DFT results

Task: estimate the LAK on r2SCAN geometries result for an O atom (bonded to 1 In, 1 Ga and 2 Zn; 2.83 Å from the defect) at interstitial H (charge +1; as a hydroxyl; nearest metals Ga at 2.4 Å, Zn at 2.5 Å, Ga at 2.8 Å, Zn at 2.9 Å and Ga at 3.1 Å) in amorphous In-Ga-Zn oxide (In:Ga:Zn = 3:2:1) (remark: such values missed their lab check; a learned potential made the glass).
Answer: ¹⁷O quadrupole coupling constant (C_Q) 1.21 MHz

Task: estimate the HSE06 on r2SCAN geometries result for an O atom (bonded to 1 Ga and 2 Zn; 2.88 Å from the defect) at interstitial H (charge -1; as a hydroxyl; nearest metals Ga at 2.4 Å, Ga at 2.6 Å, Zn at 2.6 Å, Zn at 2.8 Å and Zn at 3.0 Å) in amorphous gallium-zinc oxide (1:2 Ga:Zn) (remark: such values missed their lab check; a learned potential made the glass; metals trap two of the electrons, and in HSE06 such forms are almost never as stable as charge +1).
Answer: ¹⁷O quadrupole coupling constant (C_Q) 5.21 MHz

Q: What does r²SCAN give for an O atom (bonded to 4 In; 3.40 Å from the defect) at interstitial H (charge +1; as a hydroxyl; nearest metals Ga at 2.7 Å, In at 2.7 Å, In at 2.8 Å, In at 2.9 Å and In at 3.0 Å) in non-crystalline In–Ga–Zn oxide with [In]:[Ga]:[Zn] = 4:1:1 (remark: such values missed their lab check; a learned potential made the glass; includes a lasting rearrangement of the glass)?
A: The ¹⁷O quadrupole coupling constant (C_Q) is 2.95 MHz and the quadrupolar asymmetry parameter ηQ is 0.50.

Q: What does r²SCAN give for an O atom (bonded to 4 Zn at 1.90 to 2.06 Å) in amorphous indium-zinc oxide (1:5 In:Zn) (defect-free, melt-quenched sample 6) (remark: such values missed their lab check; a learned potential made the glass)?
A: The ¹⁷O quadrupole coupling constant (C_Q) is -2.63 MHz and the quadrupolar asymmetry parameter ηQ is 0.83.

Task: estimate the r²SCAN result for an O atom (bonded to 3 In and 1 Zn at 1.95 to 2.50 Å) in non-crystalline In–Ga–Zn oxide with [In]:[Ga]:[Zn] = 10:1:1 (defect-free, melt-quenched sample 6) (remark: such values missed their lab check; a learned potential made the glass).
Answer: ¹⁷O quadrupole coupling constant (C_Q) 4.24 MHz and quadrupolar asymmetry parameter ηQ 0.43

Task: estimate the HSE06 on r2SCAN geometries result for an O atom (bonded to 1 In, 1 Ga and 1 Zn; 3.49 Å from the defect) at an O vacancy (charge +2; the missing O was bonded to 3 In and 1 Zn; nearest metals Zn at 2.0 Å, In at 2.2 Å, In at 2.6 Å, Zn at 2.8 Å and In at 3.2 Å) in non-crystalline In–Ga–Zn oxide with [In]:[Ga]:[Zn] = 2:1:2 (remark: such values missed their lab check; a learned potential made the glass).
Answer: ¹⁷O quadrupole coupling constant (C_Q) 5.07 MHz

Task: estimate the LAK on r2SCAN geometries result for an O atom (bonded to 2 In and 2 Ga; 2.76 Å from the defect) at an O vacancy (charge 0; the missing O was bonded to 3 Ga; nearest metals Ga at 1.6 Å, Ga at 2.0 Å, Ga at 2.1 Å, In at 3.3 Å and Ga at 3.4 Å) in amorphous In-Ga oxide (In:Ga = 1:2) (remark: such values missed their lab check; a learned potential made the glass; includes a lasting rearrangement of the glass).
Answer: ¹⁷O quadrupole coupling constant (C_Q) 2.01 MHz

Q: What does LAK on r2SCAN geometries give for an O atom (bonded to 3 Ga; 2.66 Å from the defect) at an O vacancy holding one H (charge +1; as H on metal; the missing O was bonded to 2 Ga and 1 Zn; nearest metals Ga at 1.8 Å, Ga at 2.2 Å, Zn at 2.4 Å, Ga at 2.9 Å and Ga at 3.1 Å) in amorphous gallium-zinc oxide (5:1 Ga:Zn) (remark: such values missed their lab check; a learned potential made the glass)?
A: The ¹⁷O quadrupole coupling constant (C_Q) is 5.04 MHz.

Q: What does HSE06 on r2SCAN geometries give for an O atom (bonded to 4 In; 2.70 Å from the defect) (the higher in coupling of 2 such) at an O vacancy holding one H (charge -1; as H on metal; the missing O was bonded to 4 In; nearest metals In at 1.8 Å, In at 1.9 Å, In at 2.1 Å, In at 2.8 Å and Ga at 3.7 Å) in non-crystalline In–Ga–Zn oxide with [In]:[Ga]:[Zn] = 5:1:3 (remark: such values missed their lab check; a learned potential made the glass; it may ionize in a larger cell; metals trap two of the electrons, and in HSE06 such forms are almost never as stable as charge +1)?
A: The ¹⁷O quadrupole coupling constant (C_Q) is -2.54 MHz.

Task: estimate the HSE06 on r2SCAN geometries result for an O atom (bonded to 1 In, 1 Ga and 2 Zn; 3.80 Å from the defect) at interstitial H (charge +1; as a hydroxyl; nearest metals Zn at 2.3 Å, Ga at 2.5 Å, Ga at 2.6 Å, In at 2.6 Å and In at 2.9 Å) in non-crystalline In–Ga–Zn oxide with [In]:[Ga]:[Zn] = 2:1:3 (remark: such values missed their lab check; a learned potential made the glass).
Answer: ¹⁷O quadrupole coupling constant (C_Q) 2.55 MHz

Q: What does HSE06 on r2SCAN geometries give for an O atom (bonded to 1 In and 3 Zn; 2.65 Å from the defect) at an O vacancy holding one H (charge +1; as H on metal; the missing O was bonded to 1 In and 3 Zn; nearest metals Zn at 1.7 Å, Zn at 2.0 Å, Zn at 2.3 Å, In at 2.8 Å and In at 3.1 Å) in amorphous indium-zinc oxide (1:2 In:Zn) (remark: such values missed their lab check; a learned potential made the glass; includes a lasting rearrangement of the glass)?
A: The ¹⁷O quadrupole coupling constant (C_Q) is 3.57 MHz.

Q: What does r²SCAN give for an O atom (bonded to 1 In and 2 Ga at 1.87 to 2.08 Å) in amorphous indium-gallium oxide (1:5 In:Ga) (defect-free, melt-quenched sample 6) (remark: such values missed their lab check; a learned potential made the glass)?
A: The ¹⁷O quadrupole coupling constant (C_Q) is 4.73 MHz and the quadrupolar asymmetry parameter ηQ is 0.54.

Task: estimate the LAK on r2SCAN geometries result for an O atom (bonded to 3 In; 3.34 Å from the defect) at an O vacancy (charge 0; the missing O was bonded to 4 In; nearest metals In at 2.0 Å, In at 2.2 Å, In at 2.5 Å, In at 2.5 Å and In at 3.4 Å) in amorphous-phase In2O3 (remark: such values missed their lab check; a learned potential made the glass; it may ionize in a larger cell).
Answer: ¹⁷O quadrupole coupling constant (C_Q) 4.94 MHz

Task: estimate the r²SCAN result for an O atom (bonded to 2 Ga and 1 Zn at 1.83 to 1.95 Å) in non-crystalline In–Ga–Zn oxide with [In]:[Ga]:[Zn] = 1:3:2 (defect-free, melt-quenched sample 6) (remark: such values missed their lab check; a learned potential made the glass).
Answer: ¹⁷O quadrupole coupling constant (C_Q) 5.67 MHz and quadrupolar asymmetry parameter ηQ 0.34

Q: What does HSE06 on r2SCAN geometries give for an O atom (bonded to 2 Ga and 1 Zn; 3.17 Å from the defect) (the lower in coupling of 2 such) at an O vacancy (charge +2; the missing O was bonded to 2 Ga and 1 Zn; nearest metals Ga at 1.9 Å, Zn at 2.0 Å, Ga at 2.7 Å, Ga at 3.3 Å and Zn at 3.4 Å) in amorphous gallium-zinc oxide (1:1 Ga:Zn) (remark: such values missed their lab check; a learned potential made the glass)?
A: The ¹⁷O quadrupole coupling constant (C_Q) is 5.49 MHz.

Q: What does LAK on r2SCAN geometries give for an O atom (bonded to 2 In and 1 Ga; 3.00 Å from the defect) at interstitial H (charge -1; as H on metal; nearest metals Ga at 1.7 Å, In at 1.8 Å, Ga at 2.7 Å, In at 3.1 Å and Ga at 3.3 Å) in amorphous indium-gallium oxide (1:1 In:Ga) (remark: such values missed their lab check; a learned potential made the glass; usually not the lowest form at this charge; includes a lasting rearrangement of the glass)?
A: The ¹⁷O quadrupole coupling constant (C_Q) is 5.52 MHz.

Q: What does LAK on r2SCAN geometries give for an O atom (bonded to 3 In and 1 Zn; to 2 In and 1 Zn without the defect; 2.52 Å from the defect) at an O vacancy with one H 2.3 Å away (charge -1; as H on metal; the missing O was bonded to 1 In and 2 Ga; the metals nearest to the vacant site are Ga at 1.7 Å, In at 1.7 Å, Ga at 2.2 Å, Zn at 3.2 Å and In at 3.2 Å) in amorphous In-Ga-Zn oxide (In:Ga:Zn = 2:1:1) (remark: such values missed their lab check; a learned potential made the glass; it may ionize in a larger cell; metals trap two of the electrons, and in HSE06 such forms are almost never as stable as charge +1; the sign means little, as η is near 1)?
A: The ¹⁷O quadrupole coupling constant (C_Q) is -3.42 MHz.

Task: estimate the r²SCAN result for an O atom (bonded to 3 In and 1 Zn at 2.12 to 2.35 Å) in amorphous indium-zinc oxide (5:1 In:Zn) (defect-free, melt-quenched sample 4) (remark: such values missed their lab check; a learned potential made the glass).
Answer: ¹⁷O quadrupole coupling constant (C_Q) -3.32 MHz and quadrupolar asymmetry parameter ηQ 0.57

Q: What does LAK on r2SCAN geometries give for an O atom (bonded to 3 In and 1 Zn; 2.25 Å from the defect) at interstitial H (charge -1; as H on metal; nearest metals In at 1.7 Å, Zn at 1.8 Å, In at 2.1 Å, In at 3.3 Å and In at 3.4 Å) in amorphous indium-zinc oxide (2:1 In:Zn) (remark: such values missed their lab check; a learned potential made the glass; usually not the lowest form at this charge)?
A: The ¹⁷O quadrupole coupling constant (C_Q) is 1.51 MHz.

Task: estimate the r²SCAN result for an O atom (bonded to 2 In and 2 Zn; 3.57 Å from the defect) at interstitial H (charge -1; as a hydroxyl; nearest metals Zn at 2.4 Å, Zn at 2.5 Å, Zn at 2.6 Å, Zn at 2.8 Å and In at 3.3 Å) in amorphous indium-zinc oxide (1:1 In:Zn) (remark: such values missed their lab check; a learned potential made the glass; it may ionize in a larger cell; metals trap two of the electrons, and in HSE06 such forms are almost never as stable as charge +1).
Answer: ¹⁷O quadrupole coupling constant (C_Q) 1.06 MHz and quadrupolar asymmetry parameter ηQ 0.86

Q: What does HSE06 on r2SCAN geometries give for an O atom (bonded to 3 In and 1 Ga; 3.92 Å from the defect) at interstitial H (charge +1; as a hydroxyl; nearest metals In at 2.6 Å, In at 2.8 Å, In at 2.8 Å, Ga at 3.3 Å and In at 3.6 Å) in amorphous In-Ga oxide (In:Ga = 2:1) (remark: such values missed their lab check; a learned potential made the glass)?
A: The ¹⁷O quadrupole coupling constant (C_Q) is -3.85 MHz.

Task: estimate the r²SCAN result for an O atom (bonded to 2 In and 1 Ga; 3.90 Å from the defect) at interstitial H (charge -1; as H on metal; nearest metals Ga at 1.5 Å, Ga at 2.7 Å, Ga at 2.8 Å, Ga at 3.2 Å and Zn at 3.3 Å) in amorphous InGaZnO4 of low density (5.53 g/cm³) (remark: such values missed their lab check; a learned potential made the glass; usually not the lowest form at this charge; includes a lasting rearrangement of the glass).
Answer: ¹⁷O quadrupole coupling constant (C_Q) 5.42 MHz and quadrupolar asymmetry parameter ηQ 0.32

Task: estimate the r²SCAN result for an O atom (bonded to 1 Ga and 3 Zn at 1.87 to 2.11 Å) in amorphous In-Ga-Zn oxide (In:Ga:Zn = 1:3:6) (defect-free, quenched sample 7) (remark: such values missed their lab check; a learned potential made the glass).
Answer: ¹⁷O quadrupole coupling constant (C_Q) 2.70 MHz and quadrupolar asymmetry parameter ηQ 0.75

Task: estimate the LAK on r2SCAN geometries result for an O atom (bonded to 4 Zn; 3.10 Å from the defect) at two interstitial H from a split H2 (charge 0; as one H on metal and a hydroxyl; the metals nearest to either H are Zn at 1.6 Å, Zn at 1.7 Å, Zn at 2.5 Å, Zn at 2.5 Å and In at 2.7 Å) in amorphous indium-zinc oxide (1:3 In:Zn) (remark: such values missed their lab check; a learned potential made the glass; includes a lasting rearrangement of the glass).
Answer: ¹⁷O quadrupole coupling constant (C_Q) 1.76 MHz